Computed values

rev-vdW-DF2 run on H atom transfer from adsorbed SiHN(CH₃)₂ to the Si-terminated CoSi₂(111) surface, leaving SiN(CH₃)₂* (remark: this method missed its lab check) finished: intrinsic activation energy of the surface step, from the adsorbed reactant = 0.68 eV
optB88-vdW//rev-vdW-DF2 run on reaction N2* → 2 N* on Si-terminated tetragonal MoSi2(112) precovered with 16.9 Si per nm², slab cell with a surface area of 1.24 nm² (remark: the same calculation in rev-vdW-DF2 missed its lab check on clean surfaces' barriers; the surface itself rearranges; the layer rearranges into a lower form than its reference; the layer has a lower arrangement that the search missed; counts from the reactant's rearranged layer) finished: intrinsic activation energy of the surface step, from the adsorbed reactant = 0.54 eV, reverse activation barrier from the separately adsorbed products = 2.01 eV
rev-vdW-DF2 run on dissociation of adsorbed Ir(CH₂CHCH₂) into adsorbed Ir(CH₂CCH₂) and H on Ir(211) (remark: this method missed its lab check) finished: intrinsic activation energy of the surface step, from the adsorbed reactant = 0.69 eV
optB88-vdW//rev-vdW-DF2 run on elementary step *Al(N(CH₃)₂)3Cl → *Al(N(CH₃)₂)3 + *Cl over the Al-terminated RuAl (100) facet (remark: the same calculation in rev-vdW-DF2 missed its lab check) finished: intrinsic activation energy of the surface step, from the adsorbed reactant = 0.94 eV
r2SCAN+rVV10//rev-vdW-DF2 run on reaction Ru(C2H5)Cp(CO)2* → Ru(cyclo[CCHCHCHCH])(C2H5)(CO)2* + H* on Ru(0001) (remark: the same calculation in rev-vdW-DF2 missed its lab check) finished: intrinsic activation energy of the surface step, from the adsorbed reactant = 0.15 eV, apparent activation barrier, referenced to the gas-phase reactant = -3.17 eV
optB88-vdW//rev-vdW-DF2 run on BHOC(CH₃)(CHC(CH₃)(O))(a) → BOC(CH₃)(CHC(CH₃)(O))(a) + H(a) on molybdenum(321) (remark: the same calculation in rev-vdW-DF2 missed its lab check) finished: intrinsic activation energy of the surface step, from the adsorbed reactant = 0.23 eV
RPBE//rev-vdW-DF2 run on Mo(NH₂)(CO)₃_ads → Mo(NH₂)(CO)₂_ads + CO_ads on Mo₂N(001) (β phase, Mo/N surface termination) finished: intrinsic activation energy of the surface step, from the adsorbed reactant = 0.29 eV
r2SCAN+rVV10//rev-vdW-DF2 run on H atom transfer from adsorbed SiH₂Br to the Si-terminated Mo₃Si(110) surface, leaving SiHBr* (remark: the same calculation in rev-vdW-DF2 missed its lab check) finished: intrinsic activation energy of the surface step, from the adsorbed reactant = 0.33 eV